Formula  Symmetry  System  Theory  Result
Ag7Al3  C2/m  +2.25% shear deformation between [001] and [010]  r2SCAN  mean distance to the nearest neighbour 2.776 Å; shortest distance from Al to its first shell of neighbours 2.761 Å; longest distance from Al to its first shell of neighbours 2.989 Å
AuCoCl3  Cmc2_1  constrained to the AgCoCl3 lattice  r2SCAN+D3(BJ)  mean distance to the nearest neighbour 2.282 Å; mean distance from the Au site to its 5 nearest neighbours 2.821 Å
Li2CuIn  F-43m  constrained to the Li2AgIn lattice  r2SCAN  mean distance to the nearest neighbour 2.830 Å; mean distance from the Cu site to its 8 nearest neighbours 2.830 Å
NbPd2CoSi4  Pm  constrained to the ZrPd2CoSi4 lattice  r2SCAN  mean distance to the nearest neighbour 2.385 Å; mean distance from the Nb site to its 14 nearest neighbours 2.966 Å
HfTa4W5  P4/mmm  +1.2% shear deformation between [100] and [001]  r2SCAN  mean distance to the nearest neighbour 2.787 Å; shortest distance from W to its first shell of neighbours 2.763 Å; longest distance from W to its first shell of neighbours 3.507 Å
HfSn2PtS8  P2/m  constrained to the HfSn2PtSe8 lattice  r2SCAN+D3(BJ)  mean distance to the nearest neighbour 2.496 Å; mean distance from the S site to its 3 nearest neighbours 2.563 Å
Sc2Te3  Fddd  +3.6% shear deformation between [100] and [001]  HSE06  mean distance to the nearest neighbour 2.887 Å; shortest distance from Te to its first shell of neighbours 2.879 Å; longest distance from Te to its first shell of neighbours 3.000 Å
V6Cu3Ag  Amm2  +2% biaxial (100) strain at constant perpendicular cell length  r2SCAN  mean distance to the nearest neighbour 2.567 Å; shortest distance from Ag to its first shell of neighbours 2.586 Å; longest distance from Ag to its first shell of neighbours 3.072 Å
Ga5PAs4  Imm2  +3% biaxial strain in the (001) plane, other dimensions held  r2SCAN  mean distance to the nearest neighbour 2.464 Å; shortest distance from P to its first shell of neighbours 2.413 Å; longest distance from P to its first shell of neighbours 2.446 Å
Na3ScCl6  R-3  constrained to the Na3LuCl6 lattice  PBEsol  mean distance to the nearest neighbour 2.588 Å; mean distance from the Sc site to its 6 nearest neighbours 2.493 Å
SnGe4SiN8  Pm  +1.8% shear deformation between [100] and [010]  r2SCAN  mean distance to the nearest neighbour 1.817 Å; shortest distance from Sn to its first shell of neighbours 1.947 Å; longest distance from Sn to its first shell of neighbours 2.012 Å
Te2O2SeS  Pm  +2% biaxial (001) strain at constant perpendicular cell length  HSE06+D3  mean distance to the nearest neighbour 2.120 Å; shortest distance from S to its first shell of neighbours 2.501 Å; longest distance from S to its first shell of neighbours 2.501 Å
VMnAl2  P4/mmm  +3% biaxial (001) strain at constant perpendicular cell length  PBEsol  mean distance to the nearest neighbour 2.656 Å; shortest distance from Mn to its first shell of neighbours 2.621 Å; longest distance from Mn to its first shell of neighbours 2.772 Å
Na2InBiCl6  R3  constrained to the Na2InBiBr6 lattice  r2SCAN  mean distance to the nearest neighbour 2.832 Å; mean distance from the Cl site to its 4 nearest neighbours 3.022 Å
KGaPbS4  I-4  constrained to the KGaSnS4 lattice  r2SCAN  mean distance to the nearest neighbour 2.427 Å; mean distance from the Pb site to its 4 nearest neighbours 2.500 Å
KRb5Cu2Br4  C2/m  constrained to the KRb5Au2Br4 lattice  HSE06  mean distance to the nearest neighbour 3.442 Å; mean distance from the Cu site to its 6 nearest neighbours 3.538 Å